In0.5Al0.125Ga0.375As/In0.5Al0.5As0.375P0.625 on InP(001); HSE06 with spin–orbit coupling; band offset CBM(In₀.₅Al₀.₅As₀.₃₇₅P₀.₆₂₅) − CBM(In₀.₅Al₀.₁₂₅Ga₀.₃₇₅As) 0.627 eV; band offset VBM(In₀.₅Al₀.₁₂₅Ga₀.₃₇₅As) − VBM(In₀.₅Al₀.₅As₀.₃₇₅P₀.₆₂₅) 0.347 eV; calculated E_g(In₀.₅Al₀.₁₂₅Ga₀.₃₇₅As) 0.825 eV
In₀.₅Al₀.₅As/In₀.₀₆₂₅Al₀.₉₃₇₅As heterostructure grown on InP(001); HSE06 with spin–orbit coupling; band offset CBM(In₀.₀₆₂₅Al₀.₉₃₇₅As) − CBM(In₀.₅Al₀.₅As) 0.156 eV; band offset VBM(In₀.₅Al₀.₅As) − VBM(In₀.₀₆₂₅Al₀.₉₃₇₅As) 0.0740 eV; calculated E_g(In₀.₅Al₀.₅As) 1.43 eV; calculated E_g(In₀.₀₆₂₅Al₀.₉₃₇₅As) 1.66 eV
NaSbO₃/PbTi₀.₇₅Ge₀.₂₅O₃ heterostructure grown on LSAT(001); a dielectric-dependent hybrid with spin–orbit coupling (remark: this method failed a lab check: barrier for electrons); band offset CBM(PbTi₀.₇₅Ge₀.₂₅O₃) − CBM(NaSbO₃) 0.867 eV
AlAs/GaAs0.3125Sb0.6875 on In0.25Ga0.75As(001); HSE06 with spin–orbit coupling; band offset CBM(GaAs₀.₃₁₂₅Sb₀.₆₈₇₅) − CBM(AlAs) 0.156 eV; band offset VBM(AlAs) − VBM(GaAs₀.₃₁₂₅Sb₀.₆₈₇₅) -1.27 eV; calculated E_g(AlAs) 1.84 eV; calculated E_g(GaAs₀.₃₁₂₅Sb₀.₆₈₇₅) 0.727 eV
Ge₀.₉₃₇₅Sn₀.₀₆₂₅/Si₀.₇₁₈₇₅Ge₀.₂₈₁₂₅ heterostructure grown on Si₀.₇₅Ge₀.₂₅(001); HSE06 with spin–orbit coupling; band offset CBM(Si₀.₇₁₈₇₅Ge₀.₂₈₁₂₅) − CBM(Ge₀.₉₃₇₅Sn₀.₀₆₂₅) -0.280 eV; band offset VBM(Ge₀.₉₃₇₅Sn₀.₀₆₂₅) − VBM(Si₀.₇₁₈₇₅Ge₀.₂₈₁₂₅) 0.895 eV; calculated E_g(Ge₀.₉₃₇₅Sn₀.₀₆₂₅) 0.401 eV; calculated E_g(Si₀.₇₁₈₇₅Ge₀.₂₈₁₂₅) 1.02 eV
In₀.₁₈₇₅Ga₀.₈₁₂₅As/Al₀.₃₁₂₅Ga₀.₆₈₇₅As₀.₀₆₂₅P₀.₉₃₇₅ heterostructure grown on GaAs(001); HSE06 with spin–orbit coupling; band offset CBM(Al₀.₃₁₂₅Ga₀.₆₈₇₅As₀.₀₆₂₅P₀.₉₃₇₅) − CBM(In₀.₁₈₇₅Ga₀.₈₁₂₅As) 0.173 eV; band offset VBM(In₀.₁₈₇₅Ga₀.₈₁₂₅As) − VBM(Al₀.₃₁₂₅Ga₀.₆₈₇₅As₀.₀₆₂₅P₀.₉₃₇₅) 0.515 eV; calculated E_g(In₀.₁₈₇₅Ga₀.₈₁₂₅As) 1.03 eV; calculated E_g(Al₀.₃₁₂₅Ga₀.₆₈₇₅As₀.₀₆₂₅P₀.₉₃₇₅) 1.72 eV
CdSe/InP heterostructure grown on CdS₀.₅₆₂₅Se₀.₄₃₇₅(110); HSE06 with spin–orbit coupling (remark: this method failed a lab check: barrier for electrons); band offset CBM(InP) − CBM(CdSe) 0.145 eV
In₀.₉₃₇₅Ga₀.₀₆₂₅As/In₀.₆₈₇₅Al₀.₃₁₂₅As₀.₇₅P₀.₂₅ heterostructure grown on GaSb(001); HSE06 with spin–orbit coupling; band offset CBM(In₀.₆₈₇₅Al₀.₃₁₂₅As₀.₇₅P₀.₂₅) − CBM(In₀.₉₃₇₅Ga₀.₀₆₂₅As) 0.505 eV; band offset VBM(In₀.₉₃₇₅Ga₀.₀₆₂₅As) − VBM(In₀.₆₈₇₅Al₀.₃₁₂₅As₀.₇₅P₀.₂₅) 0.100 eV; calculated E_g(In₀.₉₃₇₅Ga₀.₀₆₂₅As) 0.241 eV; calculated E_g(In₀.₆₈₇₅Al₀.₃₁₂₅As₀.₇₅P₀.₂₅) 0.846 eV
Al₀.₈₇₅Ga₀.₁₂₅N/GaN heterostructure grown on GaN(0001); HSE06 with spin–orbit coupling; band offset CBM(GaN) − CBM(Al₀.₈₇₅Ga₀.₁₂₅N) -1.10 eV; calculated E_g(Al₀.₈₇₅Ga₀.₁₂₅N) 4.80 eV; calculated E_g(GaN) 3.22 eV
Al₀.₈₁₂₅Ga₀.₁₈₇₅N/GaN heterostructure grown on AlN(0001); HSE06 with spin–orbit coupling; band offset CBM(GaN) − CBM(Al₀.₈₁₂₅Ga₀.₁₈₇₅N) -1.07 eV; calculated E_g(Al₀.₈₁₂₅Ga₀.₁₈₇₅N) 5.18 eV; calculated E_g(GaN) 3.32 eV
PbGeO₃/NaSbO₃ heterostructure grown on SrGeO₃(001); a dielectric-dependent hybrid with spin–orbit coupling (remark: this method failed a lab check: barrier for electrons); band offset CBM(NaSbO₃) − CBM(PbGeO₃) 1.22 eV
Al₀.₀₆₂₅Ga₀.₉₃₇₅As/In₀.₁₂₅Al₀.₈₇₅As₀.₀₆₂₅P₀.₉₃₇₅ heterostructure grown on GaAs(001); HSE06 with spin–orbit coupling; band offset CBM(In₀.₁₂₅Al₀.₈₇₅As₀.₀₆₂₅P₀.₉₃₇₅) − CBM(Al₀.₀₆₂₅Ga₀.₉₃₇₅As) -0.243 eV; band offset VBM(Al₀.₀₆₂₅Ga₀.₉₃₇₅As) − VBM(In₀.₁₂₅Al₀.₈₇₅As₀.₀₆₂₅P₀.₉₃₇₅) 0.817 eV; calculated E_g(Al₀.₀₆₂₅Ga₀.₉₃₇₅As) 1.37 eV; calculated E_g(In₀.₁₂₅Al₀.₈₇₅As₀.₀₆₂₅P₀.₉₃₇₅) 1.95 eV